crystal, space group, method, formation energy per atom [eV/atom]
La2VO5, Pnma, r2SCAN+U, -3.40
FePd15O16, Fmmm, r2SCAN+U, -0.70
Li3MgB6C6, P312, r²SCAN, -0.26
beta-AgAlO2, -, r2SCAN+rVV10, -2.12
La3AlCrS7, P63, r²SCAN, -2.02
BaCu3Sn4O12, Im-3, r2SCAN+U, -1.73
Lu2Si2O7, P21/c, HSE06, -3.35
Mg2AlSbN4, I-4, r2SCAN+rVV10, -0.85